Computed values

With r2SCAN, we obtain for the yttrium bismuth tungsten oxide Y2BiWO8 (Cmmm, no. 65) (remark: has imaginary modes) a maximum imaginary frequency in the phonon spectrum (given as negative) of -472 cm⁻¹.

With HSE06 with spin–orbit coupling, we obtain for holes in CaTa2O6 (C2/m) a thermoelectric power at 300 K and a carrier density of 1e+18 cm⁻³ of 636 uV/K, a thermoelectric power at 300 K and a carrier density of 1e+19 cm⁻³ of 439 uV/K, a thermoelectric power at 300 K and a carrier density of 1e+20 cm⁻³ of 249 uV/K and a thermoelectric power at 300 K and a carrier density of 1e+21 cm⁻³ of 115 uV/K.

With r2SCAN, we obtain for BiMgO(AsO4) (P-1, no. 2) (evaluated at temperature T = 300 K) a phonon frequency below which 50% of the heat is carried of 41 cm⁻¹ and a phonon frequency below which 90% of the heat is carried of 154 cm⁻¹.

With r²SCAN+rVV10, we obtain for Ba2SnSe2S2 (P21/m) a Ba a-axis RMS displacement at 298 K of 0.121 Å, a b-axis RMS displacement of Ba at 298 K of 0.137 Å, a square root of the c-axis mean-square displacement (MSD) of Ba at 298 K of 0.104 Å, a Sn a-axis RMS displacement at 298 K of 0.103 Å, a b-axis RMS displacement of Sn at 298 K of 0.110 Å and a square root of the c-axis mean-square displacement (MSD) of Sn at 298 K of 0.107 Å.